First-principles data

RbOs₂Se₆ [Fd-3m] by r²SCAN+rVV10 → electronic DOS in a window of about ±0.4 eV centered on the Fermi energy 0.875 states/eV per atom
ZrTi5N6 [C2/m], +2% biaxial strain in the (001) plane by PBE+SOC → electronic DOS in a window of about ±0.4 eV centered on the Fermi energy 0.440 states/eV per atom
PtPd2 [Cmcm] by LDA (VWN) (remark: doubtful) → electronic DOS in a window of about ±0.4 eV centered on the Fermi energy 1.603 states/eV per atom
TaNbN2 [P-3m1], P-3m1 order with 25% unlike pairs by WC → electronic DOS in a window of about ±0.4 eV centered on the Fermi energy 0.190 states/eV per atom
AuCuAl4 [Cccm], +2.4% uniaxial strain along [100], other dimensions held by DFT (PBE) → electronic DOS in a window of about ±0.4 eV centered on the Fermi energy 0.363 states/eV per atom, strain-induced change in total energy 4.400 meV/atom, σ (uniaxial, tension positive) 3.273 GPa
NbMoSi4 [Cmme] by DFT (r2SCAN) → electronic DOS in a window of about ±0.4 eV centered on the Fermi energy 0.259 states/eV per atom
ZnNi₂O₄ [Imma], ε_[100] = -0.75%, uniaxial by DFT (PBE) → electronic DOS in a window of about ±0.4 eV centered on the Fermi energy 0.557 states/eV per atom, degree of spin polarisation around E_F -0.20 %, highest spin moment of any atom 0.787 Bohr magnetons, strain-induced change in total energy 4.273 meV/atom, σ (uniaxial, tension positive) -0.495 GPa
HfWTi₂O₈ [Cm], ε_[010] = +3%, uniaxial by DFT (r2SCAN) → electronic DOS in a window of about ±0.4 eV centered on the Fermi energy 0.290 states/eV per atom, strain-induced change in total energy 10.73 meV/atom, σ (uniaxial, tension positive) 9.043 GPa